Computed values

tetragonal Gd₂H₂KS₂ (I4/mmm) was studied in r²SCAN, where its D_calc equals 5.35 g/cm^3, its E_hull (compound itself excluded from the hull) equals 98 meV/atom, its cohesive energy (E_coh) equals 4.23 eV/atom and its DOS(E_F) equals 0.29 per eV per atom.

orthorhombic Mg₂₂SnTe₂₄ (Amm2) was studied in r²SCAN+rVV10, where its computed band gap E_g equals 1.11 eV.